bulk SnO2 (P42/mnm) in which W substitutes for 6.25 mol% of the Sn (dopant density 1.7×10²¹ cm⁻³), periodically repeated neutral dopants, lattice constants fixed at the undoped r2SCAN values, no SOC
functional: r²SCAN
remark: the same calculation in HSE06 missed its lab check; dopant states pin the Fermi level, so the carrier count is an estimate
Fermi level above the valence band edge: 3.033 eV
rise of the absorption edge: 1.411 eV

InGaZnO4 in the R3m structure with 11.1% Sb occupancy of the Zn positions (dopant density 1.4×10²¹ cm⁻³), host crystal with unmixed Ga and Zn layers at its undoped r2SCAN lattice constants, regularly spaced neutral dopants, without spin-orbit effects
functional: HSE06 on r2SCAN geometries
remark: this method missed its lab check
Fermi level above the valence band edge: 4.443 eV
rise of the absorption edge: 1.460 eV
optical effective mass of the electrons: 0.488 m_e
unscreened plasma energy: 1.96 eV

InAs (F-43m) with Sn on 6.25% of the In sites (1.1×10²¹ cm⁻³), periodic array of neutral dopants, at the undoped r2SCAN+rVV10 lattice, no spin-orbit coupling
functional: r²SCAN
remark: the same calculation in HSE06 missed its lab check; the sampled k-points may miss some valleys
Fermi level above the valence band edge: 1.417 eV
rise of the absorption edge: 1.408 eV
optical effective mass of the electrons: 0.265 m_e
unscreened plasma energy: 2.40 eV

Si-doped GaN (P63mc, 2.08% of Ga sites substituted, 9.2×10²⁰ cm⁻³), periodically repeated neutral dopants, lattice constants fixed at the undoped r2SCAN values, no SOC
functional: r²SCAN
remark: the same calculation in HSE06 missed its lab check
Fermi level above the valence band edge: 3.484 eV
rise of the absorption edge: 1.315 eV
optical effective mass of the electrons: 0.423 m_e
unscreened plasma energy: 1.73 eV

4H-SiC:As (P63mc, [As] = 1.3×10²¹ cm⁻³, 2.78% of Si sites), ordered neutral k-site dopants, 4 C neighbors, undoped-host lattice (r2SCAN), site sym. 3m, w/o SOC
functional: TASK on r2SCAN geometries
remark: the same calculation in HSE06 missed its lab check; another form is close in energy, and other methods may prefer it
Fermi level above the valence band edge: 3.292 eV
optical effective mass of the electrons: 0.452 m_e
unscreened plasma energy: 2.03 eV

H-doped InGaZnO4 (R3m, 1.56% of O sites, 7.7×10²⁰ cm⁻³), crystal with Ga and Zn in separate layers, periodic array of neutral dopants, site beside 1 Ga and 3 Zn, at the undoped r2SCAN lattice, no spin-orbit coupling
functional: TASK on r2SCAN geometries
remark: the same calculation in HSE06 missed its lab check; the Fermi level is uncertain
Fermi level above the valence band edge: 3.594 eV
rise of the absorption edge: 0.926 eV

Si (Fd-3m) with Te on 3.12% of the Si sites (1.5×10²¹ cm⁻³), periodic array of neutral dopants, at the undoped r2SCAN lattice, no spin-orbit coupling
functional: LAK on r2SCAN geometries
remark: the same calculation in HSE06 missed its lab check
Fermi level above the valence band edge: 1.475 eV

InAs (F-43m) with S on 1.56% of the As sites (2.8×10²⁰ cm⁻³), periodic array of neutral dopants, at the undoped r2SCAN+rVV10 lattice, no spin-orbit coupling
functional: LAK on r2SCAN geometries
remark: the same calculation in HSE06 missed its lab check; the sampled k-points may miss some valleys
Fermi level above the valence band edge: 1.637 eV
rise of the absorption edge: 1.129 eV
optical effective mass of the electrons: 0.251 m_e
unscreened plasma energy: 1.23 eV